Simulation summary

Compound; Space group; Case; Method; Remark; Formation energy [eV]
Sn2Ge6SeTe7; P1; neutral Ge vacancy (site 3 of 6), 32-atom cell, from the pure elements; optPBE-vdW; doubtful: it includes the strain energy of another functional's geometry; 0.08
Mg2CoZn3; #166; neutral Mg antisite on the Zn site (MgZn), vs. pure elements, 24 atoms/cell; WC; doubtful: it includes the strain energy of another functional's geometry; 0.71
TiWSi; #62; neutral Ti vacancy (VTi), vs. pure elements, 24 atoms/cell; PET-OMAD-S (machine-learned potential); -; 4.05
Hf6RuIn2; #189; neutral Ru antisite on the Hf site (RuHf) (13-fold site), vs. pure elements, 27 atoms/cell; TM; doubtful: it includes the strain energy of another functional's geometry; 0.65
Mn2PdAu3; Cmmm; neutral Au vacancy (next to 4 Au, 6 Mn and 2 Pd), 36-atom cell, from the pure elements; r2SCAN; -; 1.25
Pt2BiSb; #187; neutral Pt vacancy (VPt), vs. pure elements, 32 atoms/cell; PET-MAD-S 1.6 (machine-learned potential); -; 0.53
Si3CGe2; #8; neutral Si vacancy (VSi) (site 1 of 3), vs. pure elements, 36 atoms/cell; HSE06; doubtful: it includes the strain energy of another functional's geometry; 4.12
SrRh2Zn2; #139; neutral Zn antisite on the Rh site (ZnRh) (6-fold site), vs. pure elements, 30 atoms/cell; PBEsol; -; -0.04
NbMo3Al2C2; P3m1; neutral C vacancy (next to 6 Mo), 32-atom cell, from the pure elements; PBEsol; -; 0.41
Sb4Te2S; #166; neutral S vacancy (VS), vs. pure elements, 28 atoms/cell; rVV10; -; 1.92
YScCu; #129; neutral Cu vacancy (VCu), vs. pure elements, 24 atoms/cell; HSE06; doubtful: it includes the strain energy of another functional's geometry; 1.10
Mg4IrRh3; #166; neutral Ir vacancy (VIr), vs. pure elements, 32 atoms/cell; r2SCAN; -; 0.83
Cd2Hg2SeTe3; #25; neutral Te vacancy (VTe) (site 1 of 2), vs. pure elements, 32 atoms/cell; SevenNet-0 (machine-learned potential); -; 1.44
BaSc2HfO6; Pmc21; neutral Sc-on-Ba antisite, 40-atom cell, from the pure elements; r²SCAN+D3(BJ); doubtful: it includes the strain energy of another functional's geometry; 0.67
ZrBi; #129; neutral C in an interstitial position (C_i), Zr-rich environment, 32 atoms per supercell; PBEsol; -; 0.99
TaWGeSi3; P4mm; neutral W-on-Ta antisite, 24-atom cell, from the pure elements; HSE06; doubtful: it includes the strain energy of another functional's geometry; 0.44
ScNi2Zn; #123; neutral Ni vacancy (VNi), vs. pure elements, 32 atoms/cell; OFR2; doubtful: it includes the strain energy of another functional's geometry; 1.10
MgPtPdAg; #47; neutral Mg antisite on the Pt site (MgPt), vs. pure elements, 32 atoms/cell; MS1; doubtful: it includes the strain energy of another functional's geometry; -0.54
TiCu3S4; #121; neutral S antisite on the Ti site (STi), vs. pure elements, 32 atoms/cell; LDA; doubtful: it includes the strain energy of another functional's geometry; 4.41
AuCoO2; #194; neutral Co antisite on the Au site (CoAu), vs. pure elements, 32 atoms/cell; PBEsol; doubtful: the run may have ended in a false, metastable or unconverged electronic or spin state; 0.30
Ga7AlSb8; #25; neutral Al antisite on the Ga site (AlGa) (site 2 of 5), vs. pure elements, 32 atoms/cell; r2SCAN; -; -0.06
Pb3SnS2Se2; #65; neutral Se vacancy (VSe), vs. pure elements, 32 atoms/cell; AM05; -; 2.15
Ba2AuIn3Al4; #115; neutral Ba vacancy (VBa), vs. pure elements, 30 atoms/cell; PBEsol; -; 3.40
PtPd3; I4/mmm; neutral H interstitial, 32-atom cell, Pd-rich; r²SCAN+SOC; doubtful: it includes the strain energy of another functional's geometry; 0.09